Calculated properties

When the thermal ALD cycle NbI$_{5}$ → purge → SiHCl$_{3}$ → purge → H$_{2}$ → purge for NbSi$_{2}$ on the Si-terminated (10-12) surface of NbSi$_{2}$ (doses: 10 Pa for 2 s then 100 Pa for 10 s then 100 Pa for 10 s, with 5 s purges) is calculated with a mean-field microkinetic model on r2SCAN+rVV10//rev-vdW-DF2 (worse than guessing on published processes) (remark: this model missed its lab check; saturation is unsure, as dense layers rebuild the surface; no growth of NbSi2, with solid NbI4 favoured; that may be false, as this functional puts deposition too far uphill), the net Nb growth per cycle (100 °C) is 0.00 atoms/nm² and the net Si growth per cycle (100 °C) is 0.00 atoms/nm².